Simulation summary

silicon, B(Si)-N(Si) associate, charge 0, C3v symmetry, local vibrational mode: the highest of 2, 2-fold degenerate by r²SCAN => harmonic vibrational frequency shift on substituting ¹⁰B for the defect's ¹¹B 26.7 cm⁻¹
monoclinic hafnium oxide [P2_1/c], P(Hf) defect, charge +1, C1 symmetry, local vibrational mode: the 3rd highest of 4, mainly a stretch of O-P by r²SCAN (remark: its lab check passed, but had no case like this) => change in harmonic vibrational frequency on ¹⁸O labelling of one ¹⁶O lying 1.56 Å from the P of the defect -31.1 cm⁻¹